orthorhombic NbNiTe₅ (niobium nickel telluride) (Cmcm, orthorhombic) (r2SCAN-relaxed structure, a < b < c) was studied in HSE06 + Boltzmann transport with a constant relaxation time (remark: the same calculation in r2SCAN missed its lab check on Hall coefficients for a constant mean free path; without dispersion, so weakly bound layers or chains may lie too far apart; a component's sign depends on the scattering that is assumed; so anisotropic that a polycrystal's value can lie far from the mean), where its ordinary weak-field Hall coefficient at 295 K (negative if electron-like) (field along a) equals -30.4 ×10⁻¹⁰ m³/C, its ordinary weak-field Hall coefficient at 295 K (negative if electron-like) (field along b) equals 4.58 ×10⁻¹⁰ m³/C, its ordinary weak-field Hall coefficient at 295 K (negative if electron-like) (field along c) equals -3.60 ×10⁻¹⁰ m³/C and its ordinary weak-field Hall coefficient at 295 K (negative if electron-like) (averaged over directions) equals -9.79 ×10⁻¹⁰ m³/C.
Within RPBE + Boltzmann transport with electron-phonon scattering, orthorhombic intermetallic LiIr₃ (Imm2, orthorhombic) (axes a < c < b) (remark: the same calculation in r2SCAN missed its lab check on Hall coefficients for a constant mean free path) is found to have an ordinary weak-field Hall coefficient at 295 K (negative if electron-like) (field along a) of 2.69 ×10⁻¹⁰ m³/C, an ordinary weak-field Hall coefficient at 295 K (negative if electron-like) (field along b) of 1.36 ×10⁻¹⁰ m³/C, an ordinary weak-field Hall coefficient at 295 K (negative if electron-like) (field along c) of 3.01 ×10⁻¹⁰ m³/C, an ordinary weak-field Hall coefficient at 295 K (negative if electron-like) (averaged over directions) of 2.35 ×10⁻¹⁰ m³/C and a phonon-limited Hall mobility at 295 K (from the means over directions) of 15 cm²/(V s).
trigonal IrGe₄ (iridium germanide) (P3₁21, trigonal) (r2SCAN-optimized geometry) was studied in HSE06 + Boltzmann transport with a constant relaxation time (remark: the same calculation in r2SCAN missed its lab check on Hall coefficients for a constant mean free path; so anisotropic that a polycrystal's value can lie far from the mean), where its ordinary weak-field Hall coefficient at 295 K (negative if electron-like) (field along a) equals 11.7 ×10⁻¹⁰ m³/C, its ordinary weak-field Hall coefficient at 295 K (negative if electron-like) (field along c) equals 35.8 ×10⁻¹⁰ m³/C and its ordinary weak-field Hall coefficient at 295 K (negative if electron-like) (averaged over directions) equals 19.7 ×10⁻¹⁰ m³/C.
gamma-ZrH (P42/mmc) (r2SCAN structure) was studied in HSE06 + Boltzmann transport with a constant mean free path (remark: the same calculation in r2SCAN missed its lab check; the mean Hall coefficient's sign depends on the scattering that is assumed; so anisotropic that a polycrystal's value can lie far from the mean), where its ordinary weak-field Hall coefficient at 295 K (negative if electron-like) (field along a) equals -0.694 ×10⁻¹⁰ m³/C, its ordinary weak-field Hall coefficient at 295 K (negative if electron-like) (field along c) equals -1.10 ×10⁻¹⁰ m³/C and its ordinary weak-field Hall coefficient at 295 K (negative if electron-like) (averaged over directions) equals -0.830 ×10⁻¹⁰ m³/C.
AlB2 (P6/mmm) was studied in r2SCAN + Boltzmann transport with electron-phonon scattering (remark: this method missed its lab check on Hall coefficients for a constant mean free path), where its ordinary weak-field Hall coefficient at 295 K (negative if electron-like) (field along a) equals -1.63 ×10⁻¹⁰ m³/C, its ordinary weak-field Hall coefficient at 295 K (negative if electron-like) (field along c) equals 0.329 ×10⁻¹⁰ m³/C, its ordinary weak-field Hall coefficient at 295 K (negative if electron-like) (averaged over directions) equals -0.974 ×10⁻¹⁰ m³/C and its phonon-limited Hall mobility at 295 K (from the means over directions) equals 25 cm²/(V s).
rocksalt zirconium monophosphide (r2SCAN-optimized geometry) was studied in PBEsol + Boltzmann transport with a constant mean free path (remark: the same calculation in r2SCAN missed its lab check), where its ordinary weak-field Hall coefficient at 295 K (negative if electron-like) equals -1.81 ×10⁻¹⁰ m³/C.
α-MgPd3 (I4/mmm) (r2SCAN structure) was studied in HSE06 + Boltzmann transport with a constant relaxation time (remark: the same calculation in r2SCAN missed its lab check on Hall coefficients for a constant mean free path; the mean Hall coefficient's sign depends on the scattering that is assumed), where its ordinary weak-field Hall coefficient at 295 K (negative if electron-like) (field along a) equals -3.13 ×10⁻¹⁰ m³/C, its ordinary weak-field Hall coefficient at 295 K (negative if electron-like) (field along c) equals -3.14 ×10⁻¹⁰ m³/C and its ordinary weak-field Hall coefficient at 295 K (negative if electron-like) (averaged over directions) equals -3.13 ×10⁻¹⁰ m³/C.
cubic intermetallic Li₂IrGa (F4̄3m, cubic) (r2SCAN-optimized geometry) was studied in HSE06 + Boltzmann transport with a constant mean free path (remark: the same calculation in r2SCAN missed its lab check; the mean Hall coefficient's sign depends on the scattering that is assumed), where its ordinary weak-field Hall coefficient at 295 K (negative if electron-like) equals -0.400 ×10⁻¹⁰ m³/C.
Within r2SCAN + SOC + Boltzmann transport with a constant mean free path, ZrPtGe (Pnma) (r2SCAN structure, axes b < a < c) (remark: the same calculation in r2SCAN missed its lab check; its Fermi surface is small, so slight doping could change this greatly) is found to have an ordinary weak-field Hall coefficient at 295 K (negative if electron-like) (field along a) of -271 ×10⁻¹⁰ m³/C, an ordinary weak-field Hall coefficient at 295 K (negative if electron-like) (field along b) of 39.7 ×10⁻¹⁰ m³/C, an ordinary weak-field Hall coefficient at 295 K (negative if electron-like) (field along c) of 125 ×10⁻¹⁰ m³/C and an ordinary weak-field Hall coefficient at 295 K (negative if electron-like) (averaged over directions) of -35.7 ×10⁻¹⁰ m³/C.
orthorhombic Zr₃As₂ (zirconium arsenide) (Pnma, orthorhombic) (structure optimized with r2SCAN, axes chosen so that a > c > b) was studied in HSE06 + Boltzmann transport with a constant relaxation time (remark: the same calculation in r2SCAN missed its lab check on Hall coefficients for a constant mean free path; a component's sign depends on the scattering that is assumed), where its ordinary weak-field Hall coefficient at 295 K (negative if electron-like) (field along a) equals -7.33 ×10⁻¹⁰ m³/C, its ordinary weak-field Hall coefficient at 295 K (negative if electron-like) (field along b) equals -38.8 ×10⁻¹⁰ m³/C, its ordinary weak-field Hall coefficient at 295 K (negative if electron-like) (field along c) equals 4.98 ×10⁻¹⁰ m³/C and its ordinary weak-field Hall coefficient at 295 K (negative if electron-like) (averaged over directions) equals -13.7 ×10⁻¹⁰ m³/C.
Within r2SCAN + Boltzmann transport with a constant relaxation time, B2 ruthenium aluminide (Pm3̄m, cubic) (r2SCAN-optimized geometry) (remark: this method missed its lab check on Hall coefficients for a constant mean free path) is found to have an ordinary weak-field Hall coefficient at 295 K (negative if electron-like) of 1.17 ×10⁻¹⁰ m³/C.
monoclinic BaAs₃ (barium arsenide) (C2/m, monoclinic) (r²SCAN geometry, cell setting with c < b < a) was studied in r2SCAN + Boltzmann transport with a constant relaxation time (remark: this method missed its lab check on Hall coefficients for a constant mean free path; without dispersion, so weakly bound layers or chains may lie too far apart; its Fermi surface is small, so slight doping could change this greatly; it has a gap, or nearly one, in some functional, so may be no metal; so anisotropic that a polycrystal's value can lie far from the mean), where its ordinary weak-field Hall coefficient at 295 K (negative if electron-like) (averaged over directions) equals -368 ×10⁻¹⁰ m³/C.
Within PBEsol + Boltzmann transport with a constant relaxation time, hexagonal intermetallic AuCd₃ (P6₃cm, hexagonal) (r2SCAN-optimized geometry) (remark: the same calculation in r2SCAN missed its lab check on Hall coefficients for a constant mean free path) is found to have an ordinary weak-field Hall coefficient at 295 K (negative if electron-like) (field along a) of 2.01 ×10⁻¹⁰ m³/C, an ordinary weak-field Hall coefficient at 295 K (negative if electron-like) (field along c) of -0.183 ×10⁻¹⁰ m³/C and an ordinary weak-field Hall coefficient at 295 K (negative if electron-like) (averaged over directions) of 1.28 ×10⁻¹⁰ m³/C.
Within r2SCAN + Boltzmann transport with a constant mean free path, 1T-RhTe2 (P-3m1) (r2SCAN structure) (remark: this method missed its lab check; without dispersion, so weakly bound layers or chains may lie too far apart) is found to have an ordinary weak-field Hall coefficient at 295 K (negative if electron-like) (field along a) of 1.30 ×10⁻¹⁰ m³/C, an ordinary weak-field Hall coefficient at 295 K (negative if electron-like) (field along c) of 3.83 ×10⁻¹⁰ m³/C and an ordinary weak-field Hall coefficient at 295 K (negative if electron-like) (averaged over directions) of 2.14 ×10⁻¹⁰ m³/C.
Within PBEsol + Boltzmann transport with a constant mean free path, trigonal cobalt ditelluride (P3̄m1, trigonal) (r2SCAN-optimized geometry) (remark: the same calculation in r2SCAN missed its lab check; without dispersion, so weakly bound layers or chains may lie too far apart; so anisotropic that a polycrystal's value can lie far from the mean) is found to have an ordinary weak-field Hall coefficient at 295 K (negative if electron-like) (field along a) of 2.43 ×10⁻¹⁰ m³/C, an ordinary weak-field Hall coefficient at 295 K (negative if electron-like) (field along c) of 3.86 ×10⁻¹⁰ m³/C and an ordinary weak-field Hall coefficient at 295 K (negative if electron-like) (averaged over directions) of 2.91 ×10⁻¹⁰ m³/C.
Within LAK + Boltzmann transport with a constant mean free path, trigonal LiZrSe₂ (lithium zirconium selenide) (P3̄m1, trigonal) (r2SCAN-optimized geometry) (remark: the same calculation in r2SCAN missed its lab check; the lattice has imaginary phonons at 295 K in one or more functionals; so anisotropic that a polycrystal's value can lie far from the mean) is found to have an ordinary weak-field Hall coefficient at 295 K (negative if electron-like) (field along a) of -2.18 ×10⁻¹⁰ m³/C, an ordinary weak-field Hall coefficient at 295 K (negative if electron-like) (field along c) of -3.92 ×10⁻¹⁰ m³/C and an ordinary weak-field Hall coefficient at 295 K (negative if electron-like) (averaged over directions) of -2.76 ×10⁻¹⁰ m³/C.